{"formula": "2H-MoS2", "case": "F_{S}-N_{S} pair, 2H polytype, at the measured lattice, charge 0, atom: Mo with 1 N at 1.98 Å, 1 F at 2.27 Å and 4 S at 2.39 to 2.40 Å, 2.0 Å from the defect", "xc": "HSE06 ΔSCF on r2SCAN geometries", "remark": "such values missed their lab check, which had only other elements", "change in molybdenum 3d binding energy from its perfect-crystal value [eV]": 0.38}